DFT results

Q: What does PBEsol ΔSCF on r²SCAN+rVV10 geometries give for a surface Hf atom (bonded to 6 O, and to F of the adsorbate; 1.0 Å below the adsorbate-free surface's top heavy atom; Hf-O 2.06 to 2.27 Å, Hf-adsorbate F 1.99 Å; one of 2 alike) beside reacted NF3 (split into NO (with O from the slab, on O) and 3 × F (on Hf)) on hydroxyl-covered monoclinic HfO$_2$(001) with a bridging OH density of 7.6 × 10¹⁴ cm⁻² (coverage 0.95 × 10¹⁴ cm⁻²) (remark: its lab check passed, but had no case like this; its calibration, in a metal, may not carry over; other products may be lower; less sure for a transition metal in a compound)?
A: The Hf 4f7/2 BE (vs. E$_{vac}$ of the adsorbate-free surface, one-point calibration to experiment) is 21.47 eV.